Simulation summary

## α-cristobalite SiO2(101) slab with 4.9 single Si–OH groups per square nanometer of surface, reaction Zn-O-H* + TiCl4 → Zn-O-TiCl3* + HCl (next cycle's ligand exchange; following O-H* + ZnMe2 → O-ZnMe* + CH4 and then O-ZnMe* + H2O → O-Zn(OH)* + CH4; the grafted Zn is bonded to one O and one OH of the surface), 1.63 nm² cell
r²SCAN+rVV10 results
remark: this method missed its lab check on barriers; other bonds change too
activation energy measured from the first image of the path: 0.90 eV
ETS relative to the separated reactants: -0.66 eV
reverse energy barrier from the product state before desorption: 0.13 eV
overall ΔE‡ including the desorption step (greatest rise from any state to any that follows it): 1.12 eV

## (0001) face of β-Si3N4 bearing 6.0 NH2 and 6.0 NH per 100 Å², reaction NH2* + H2O2 → OOH* + NH3 (surface group's replacement), 1.50 nm² cell
rev-vdW-DF2//r²SCAN+rVV10 results
remark: not checked against measurements; a higher saddle may lie on the way; the saddle covers only part of the step
E_act (adsorbed reactants → TS): 1.44 eV
ETS relative to the separated reactants: 0.80 eV
reverse energy barrier from the product state before desorption: 1.48 eV

## Ge(100)-(2×1):H with one H per dimer atom, etch step (*Ge)2(*GeH)GeH + N2O(g) → (*Ge)2GeH-O-*GeH + N2(g) (N2O inserting O into the Ge-Ge dimer bond), 1.28 nm² cell
HSE06-D3(BJ)//r²SCAN+rVV10 with a ωB97M-V cluster correction results
remark: r2SCAN+rVV10 missed its lab check on barriers; a lower path may exist
E_act (adsorbed reactants → TS): 2.04 eV
barrier height relative to the separated reactants: 1.89 eV
backward activation energy Ea,b (adsorbed products as reference): 5.47 eV
effective activation energy Ea,eff (largest rise from any state to any subsequent state, desorption included): 2.04 eV

## amorphous HfO2 surface bearing 6.7 OH groups per nm², reaction O-H* + ZnEt2 → O-ZnEt* + C2H6 (first ligand exchange), 1.19 nm² cell
HSE06-D3(BJ)//r²SCAN+rVV10 results
remark: r2SCAN+rVV10 missed its lab check on barriers; one patch of a glass that a learned potential made
barrier height referenced to the adsorbed state: 0.71 eV
transition state energy with respect to the isolated reactants: -0.46 eV
energy barrier of the reverse surface reaction, from adsorbed products: 1.82 eV
Ea,overall incl. desorption (largest energy increase from any state to a later one): 0.71 eV

## unpassivated clean GaAs(110) surface, reaction GaCl3(g) → GaCl2* + Cl* (dissociative adsorption; GaCl2 goes to the As atom and Cl to the Ga atom) at two bonded surface atoms (bare Ga and bare As), 1.35 nm² cell
ωB97M-V//r²SCAN+rVV10 results
remark: r2SCAN+rVV10 missed its lab check on barriers
barrier height referenced to the adsorbed state: 0.78 eV
transition state energy with respect to the isolated reactants: -1.49 eV
backward reaction barrier: 0.33 eV

## H-terminated Si(110) (one H per surface Si atom), etch step Cl2(g) → Cl (on a further Si) + Cl (on the site's own Si and its neighbour Si), with the surface's Si-Si and Si-Si parted (the first reaction of Cl2 near the Si-Si back bond of (*Si)(*SiH)2SiCl), 1.25 nm² cell
HSE06-D3(BJ)//r²SCAN+rVV10 results
remark: r2SCAN+rVV10 missed its lab check on barriers; a lower path may exist; another bond may react more easily
E_act (adsorbed reactants → TS): 0.90 eV
barrier height relative to the separated reactants: 0.69 eV
ΔE‡_rev: 1.28 eV
Ea,overall (largest value of later-state energy minus earlier-state energy): 0.90 eV

## AlN(10-10) surface terminated by one OH per top-layer Al and one H per top-layer N, reaction O-H* + SiH3(NiPr2) → O-SiH3* + HNiPr2 (first ligand exchange), 0.93 nm² cell
HSE06-D3(BJ)//r²SCAN+rVV10 results
remark: r2SCAN+rVV10 missed its lab check on barriers; the saddle may be that of another motion
barrier height referenced to the adsorbed state: 0.60 eV
transition state energy with respect to the isolated reactants: -0.10 eV
energy barrier of the reverse surface reaction, from adsorbed products: 1.40 eV
Ea,overall incl. desorption (largest energy increase from any state to a later one): 0.66 eV

## bare Cu(111), reaction AlHMe2 → AlMe2* + H* (dissociative adsorption), 0.88 nm² cell
r²SCAN+rVV10 results
remark: this method missed its lab check on barriers; no saddle was found; the barrier from the intact adsorbed state is unknown
energy barrier measured from the start of the path: 0.00 eV

## otherwise clean InP(111)A-2×2, reaction C(CH3)3* → H* + CH2C(CH3)2(g) (β-hydride elimination; the group's β H atom goes to the In atom that bore the alkyl) at two bonded surface atoms (In-C(CH3)3 and bare P), 1.80 nm² cell
HSE06-D3(BJ)//r²SCAN+rVV10 results
remark: not checked against measurements; the saddle covers only part of the step
energy barrier measured from the start of the path: 1.60 eV
energy barrier of the reverse surface reaction, from adsorbed products: 0.87 eV

## 4H-polytype SiC(000-1) with one H atom bonded to each outermost C, etch step (*Si)3CH + O(g) → (*Si)3C• + OH(g) (O• taking H), 0.98 nm² cell
HSE06-D3(BJ)//r²SCAN+rVV10 results
remark: this method missed its lab check on barriers; on the hexagonally stacked one of this polytype's two terraces; semilocal DFT tends to lower or remove radicals' barriers; the gas has taken charge in one state, which semilocal DFT tends to put too low
E(TS) − E(adsorbed state): 0.01 eV

## GeSe in non-crystalline form, reaction Ge-Se + H2 → Ge-H + H-Se of one molecule with one Ge-Se bond, at the bond with the lowest transition state found
rev-vdW-DF2 on r²SCAN+rVV10 geometries results
remark: barely checked against measurements; a learned potential made the glass; probably about 0.2 eV too low, to judge by coupled cluster on molecules; a higher saddle may lie on the way
activation energy relative to the molecule's lowest-energy state next to the bond: 0.87 eV

## zinc-blende ZnS(110) with one H2S per top Zn, two thirds intact and one third split into SH and H, etch step *Zn + *SH + HCl(g) + H2O(g) → *Zn-Cl + H2O(g) + H2S(g) (HCl turning SH into H2S, with H2O as the proton's relay), 1.22 nm² cell
ωB97M-V//r²SCAN+rVV10 results
remark: not checked against measurements; the reference surface relaxed to a lower form
E(TS) − E(adsorbed state): 0.50 eV
TS energy relative to separated reactants: -0.30 eV
reverse barrier from an intermediate: 0.20 eV